Computed values

| formula | space group | system | method | remark | result |
|---|---|---|---|---|---|
| Ca-Mg-Zn compound CaMg3Zn | P21/m, monoclinic | (010) surface, 8.5 Å thick | MACE-MPA-0 (machine-learned potential) | - | surface energy 0.70 J/m^2 |
| MoSeTe | Pnnm | sheet, 3 layers | GGA-PBEsol | - | CBM depth below vacuum 4.00 eV |
| iron dititanate | P-1, triclinic | neutral vacant titanium site, 32-atom supercell | r2SCAN+rVV10 | - | total spin magnetic moment of the cell 0.000 μB; largest single-site spin moment (m_max) 3.936 μB |
| gamma-nickel orthosilicate | - | niobium at the silicon position, substituted fraction x = 1/4 | HSE06 | - | calculated maximum bandgap in the neighbourhood of the Fermi energy 3.098 eV; calculated energy separation between the highest filled and lowest empty states 0.972 eV; total spin magnetic moment of the cell 15 μB; largest single-site spin moment (m_max) 1.738 μB |
| Ca-Mg-Y compound CaMg8Y3 | P3m1, trigonal | - | r²SCAN | - | N(E) within ~0.4 eV of EF 0.862 states/eV per atom |
| Rh-Co-Cu-Ga compound Rh6CoCuGa8 | I4/mmm, tetragonal | - | GGA-PBEsol | - | atomic volume 13.2 Å³ per atom |
| SrCaSn | F-43m | (110) surface, 10.9 Å film | HSE06 | - | mean nearest-neighbor separation 3.280 Å; slab thickness between the outermost nuclei 8.499 Å; minimum atomic pair distance r_min 3.219 Å |
| rubidium copper carbide RbCuC2 | P42/mmc, tetragonal | germanium at the carbon position, substituted fraction x = 1/16 | LDA | - | calculated maximum bandgap in the neighbourhood of the Fermi energy 1.177 eV; calculated energy separation between the highest filled and lowest empty states 1.177 eV |
| Au-Ag compound Au3Ag7 | C2/m, monoclinic | - | GGA-PBEsol | - | N(E) within ~0.2 eV of EF 0.273 states/eV per atom; Hill shear modulus 34.88 GPa; polycrystalline Young's modulus (Hill) 96.34 GPa; VRH Poisson's ratio 0.381; vL (polycrystal) 3.685 km/s; shear sound speed (polycrystalline) 1.616 km/s |
| beryllium zinc mercury telluride BeZn2Hg2Te5 | P1, triclinic | - | GGA-PBEsol | - | formation enthalpy -0.27 eV per atom |
| WSi3O8 | Immm, orthorhombic | - | r²SCAN | - | atomic volume 8.7 Å³ per atom |
| BaIr2In9 | P6/mmm | Sn substituting for In (10-fold site), 1 in 18 | vdW-DF-cx | doubtful: it includes the strain energy of another functional's geometry | energy of substitution 0.14 eV |
| Ga2Ge2O7 | C2/m | In substituting for Ge, 1 in 6 | r²SCAN | - | total spin magnetic moment of the cell 1 μB; largest single-site spin moment (m_max) 0.190 μB |
| Y-Nb-Pd compound YNb2Pd9 | P4/mmm, tetragonal | neutral niobium antisite on the palladium site (site 3 of 4), supercell size: 24 atoms, reference: pure elements | GGA-PBEsol | - | defect formation enthalpy ΔHf 0.03 eV |
| Sr3SiO(001) surface | Pnma, orthorhombic | 14.1 Å thick | BLYP | - | ionization potential (IP) 1.67 eV |
| V3TeSe5 | Cm, monoclinic | - | LDA | doubtful: it includes the strain energy of another functional's geometry | ΔH_mix relative to VTe2 (C2/m) and VSe2 (C2/m) -19.63 meV atom⁻¹ |
| MgCdZn3Te5 | Imm2 | (010) surface, 8.8 Å film | r²SCAN | - | ionization potential (IP) 5.59 eV |
| titanium tungsten phosphide TiWP2 | P-3m1, trigonal | (11-20) surface, 11.2 Å thick | optB86b-vdW | - | N(E) within ~0.2 eV of EF 0.709 states/eV per atom |
| VH4O2Cl2 | C2/m, monoclinic | - | PBEsol+DMFT | not the ground state | largest long-lived d-shell local moment in the paramagnetic state 2.967 μB; largest unscreened (instantaneous) d-shell local moment 3.035 μB |
| cesium tetrachloroaluminate(100) surface | Pnma, orthorhombic | 11.6 Å thick | HISS | - | CBM depth below vacuum 1.39 eV |
| magnesium indium aluminum nitride Mg3InAlN4 | Cc, monoclinic | neutral vacant nitrogen site (next to 1 Al, 1 In and 4 Mg), 36-atom supercell | HSE06 | - | calculated maximum bandgap in the neighbourhood of the Fermi energy 2.385 eV; calculated energy separation between the highest filled and lowest empty states 0.000 eV |
| Ti-Pd compound Ti3Pd2 | P4/mmm, tetragonal | - | HSE06 | - | N(E) within ~0.2 eV of EF 0.608 states/eV per atom; spin polarization near the Fermi level 10.74 %; largest single-site spin moment (m_max) 1.099 μB |
| hafnium tin platinum sulfide HfSn2Pt2S10 | P3m1, trigonal | gallium at the tin position (site 1 of 2), substituted fraction x = 1/6 | GAM | doubtful: it includes the strain energy of another functional's geometry | energy of substitution 1.04 eV |
| hafnium cobalt germanide Hf3CoGe2 | Pnma, orthorhombic | (001) surface, 5.1 Å thick | r2SCAN+rVV10 | - | electron work function 4.24 eV |
| chromium titanium oxide Cr2TiO4 | Fddd, orthorhombic | - | LDA | - | calculated maximum bandgap in the neighbourhood of the Fermi energy 0.596 eV; calculated energy separation between the highest filled and lowest empty states 0.596 eV |
| calcium yttrium oxide CaY2O2 | I4/mmm, tetragonal | (100) surface, 7.8 Å thick | LDA | doubtful | N(E) within ~0.2 eV of EF 0.725 states/eV per atom |
| Nb-Mo-Al compound Nb5Mo4Al | P4/mmm, tetragonal | - | PET-OMat-S (machine-learned potential) | - | elastic stiffness coefficient c44 43.13 GPa; VRH Poisson's ratio 0.362; vL (polycrystal) 5.562 km/s; shear sound speed (polycrystalline) 2.588 km/s; elastic Debye temperature θD 337.6 K |
| Cs2SnBrCl3I2 | Fmm2, orthorhombic | - | r²SCAN | - | electron effective mass 0.42 m_e |
| Ca2VIr3 | P63/mmc | Ti substituting for V, 1 in 6 | HSE06 | doubtful: it includes the strain energy of another functional's geometry | energy of substitution -0.85 eV |
| Ga2SiSe(110) surface | I-42d, tetragonal | 10.0 Å thick | GGA-PBEsol | - | surface energy 0.70 J/m^2 |
| Y-Pd-Ga compound Y3Pd4Ga4 | C2/m, monoclinic | tin at the gallium position, substituted fraction x = 1/12 | SevenNet-0 (machine-learned potential) | - | energy of substitution 0.11 eV |
| β-zinc orthoarsenite | - | - | HSE06 | - | calculated E_gap 5.14 eV |